Simulation summary

GGA-PBEsol predicts that ordered BaSrSi0.75Ge0.25 (P-43m) has an energy of mixing from BaSrSi and BaSrGe in the F-43m structure of 0.050 meV/atom. GGA-PBEsol predicts that Mn at the Cu position (Mn_Cu) (site 1 of 4) in Sn5Cu4Au2Pd (P3m1) (sublattice concentration 1/12) (remark: doubtful) has a net spin moment of the cell of 2.767 μB. MS1 gives the (0001) surface of Pd (R-3m) (4.5 Å film) a density of states within about 0.2 eV of the Fermi level of 1.805 states/eV per atom. HSE predicts that AgSrBa2(100) surface (Pnma) (12.7 Å thick film) has a work function of 2.43 eV. GGA-PBEsol gives BiMgBaH (P3m1) a calculated band gap of 1.21 eV. HSE gives a neutral native C interstitial (C_i) in Pt2YB2C (I4/mmm) (30-site supercell) a density of states within about 0.4 eV of the Fermi level of 0.191 states/eV per atom. r²SCAN predicts that ZrBaAs2O8 (C2/m) has a volume of 16.1 Å³/atom. r²SCAN predicts that Mn substituting for Cr in HfWCr4 (F-43m) (1 in 16) has a density of states within about 0.4 eV of the Fermi level of 1.034 states/eV per atom. TASK predicts that Cl at the Se position (Cl_Se) (site 4 of 4) in Se2F (P1) (with 12.5% chlorine) (remark: doubtful) has a calculated widest gap near the Fermi level of 0.551 eV. r²SCAN+SOC predicts that SnCuSb2(110) surface (I-42d) (6.5 Å thick film) (remark: doubtful) has a density of states within about 0.2 eV of the Fermi level of 0.571 states/eV per atom. r²SCAN gives a (100) film of Fe2O3 (about 10 Å thick, with Al for the outermost Fe) a largest spin moment on one atom of 4.016 μB. GGA-PBEsol gives Au3Rb2CsSbAs (Cm) an onset of strong absorption (10 per μm) of 1.748 eV, a reflectance at 589 nm of 42.91 %, a refractive index at 589 nm of 3.967, an extinction coefficient at 589 nm of 1.767, a refractive index at 193 nm of 1.257 and an extinction coefficient at 193 nm of 1.293.